Within M06-SX, BiSbSe₃ (P2/m, No. 10) (remark: doubtful: it includes the strain energy of another functional's geometry) is found to have a mixing enthalpy with respect to R3̄m Bi₂Se₃ and R3̄m Sb₂Se₃ of 0.611 meV/atom.